Calculations on V3PtN (#221) with HSE06 (remark: without LO-TO splitting) yield a highest Γ-point phonon frequency of 740 cm^-1. With vdW-DF2, we obtain for Na3Sr3AsSb2 (P-62m) (at 3 GPa) (remark: without LO-TO splitting) a highest Γ-point phonon frequency of 205 cm^-1. Calculations on In3AlPAs3 (Pmm2) (at 4 GPa) with r2SCAN (remark: without LO-TO splitting) yield a highest Γ-point phonon frequency of 414 cm^-1. With r2SCAN, we obtain for Zn4OTe3 (#215) (remark: without LO-TO splitting) a highest Γ-point phonon frequency of 334 cm^-1. With PBEsol, we obtain for Au3NbTe4 (#215) (-3% biaxial strain in the (110) plane, other dimensions held) (remark: without LO-TO splitting) a highest Γ-point phonon frequency of 226 cm^-1. With r2SCAN, we obtain for ordered Zn0.25Cd0.75S0.75Se0.25 (#156) (at 1 GPa) (remark: without LO-TO splitting) a highest Γ-point phonon frequency of 310 cm^-1. Calculations on RbKAuAs (#11) with HSE06 (remark: without LO-TO splitting) yield a highest Γ-point phonon frequency of 208 cm^-1. With r2SCAN, we obtain for VRu2Zn (P4/mmm) (remark: without LO-TO splitting) a highest Γ-point phonon frequency of 272 cm^-1. With HSE06, we obtain for V2Al (I4/mmm) (remark: without LO-TO splitting) a highest Γ-point phonon frequency of 355 cm^-1. With HSE06, we obtain for ZnAl4Sb4S (#160) (+2.25% shear strain between [0001] and [1-100]) (remark: without LO-TO splitting) a highest Γ-point phonon frequency of 441 cm^-1. Calculations on ordered PbSe0.5Te0.5 (#25) (+2.4% uniaxial strain along [010]) with optB88-vdW (remark: without LO-TO splitting) yield a highest Γ-point phonon frequency of 81 cm^-1. Calculations on Mg3ZnCd (Imm2) (at 0.5 GPa) with r2SCAN (remark: without LO-TO splitting) yield a highest Γ-point phonon frequency of 284 cm^-1.